Compound & Symmetry & System & Theory & Remark & Result \\
\hline
ZrTi3O8 & Pm & +2% uniaxial strain along [100] & rigid-ion Morse (force field) & doubtful & total energy per atom referenced to zero strain 0.716 meV/atom; uniaxial stress (tension positive) 0.923 GPa \\
Mg2ZnO3 & Pmmm & at 1.5 GPa & DFT-PBEsol & - & unit-cell parameter a 2.987 Å; b-axis lattice constant 4.217 Å; cell parameter along the c axis 8.952 Å; theoretical density 4.771 g/cm3; average distance from each atom to its closest neighbor 2.102 Å; d$_{min}$(O–first shell) 2.083 Å \\